formula; symmetry; system; functional; remark; surface energy γ [J m-2]
(110)-oriented FeIrRhSc surface; F-43m, #216; 8.7 Å thin film; r2SCAN; -; 1.83
LaCuZnGa2; I-4m2; (100) surface, 4.3 Å film; PET-MAD-S 1.6 (machine-learned potential); -; 1.30
RuPt2; I4/mmm; (001) surface, 17.5 Å film; r2SCAN+SOC; -; 1.79
(001)-oriented Mg₂Y surface; I4₁/amd, #141; 20.6 Å thin film; PBEsol; -; 0.97
MgCdTe2; C2/m; (010) surface, 10.5 Å film; LDA; -; 0.66
(10-10)-oriented AuClRb₂ surface; R-3m, #166; 8.1 Å thin film; optB88-vdW; doubtful: it includes the strain energy of another functional's geometry; 0.36
(100)-oriented KNa₂P surface; Pmmn, #59; 19.6 Å thin film; PBEsol+D3(BJ); doubtful: it includes the strain energy of another functional's geometry; 0.70
(001)-oriented In₂PtSc surface; Cmcm, #63; 7.6 Å thin film; r2SCAN; -; 1.28